Computed values

Q: What does r2SCAN give for Cu3Ga4Ge4Ni8 [Amm2]?
A: The energy of formation is -0.20 eV/atom.

Q: What does r2SCAN give for BiO6SbSr [P312]?
A: The energy of formation is -1.78 eV/atom.

Q: What does r2SCAN give for Li2O3Zr2 [R-3m]?
A: The energy of formation is -2.28 eV/atom.

Task: estimate the HSEsol result for HgSb2O6 [P-31m].
Answer: energy of formation -1.22 eV/atom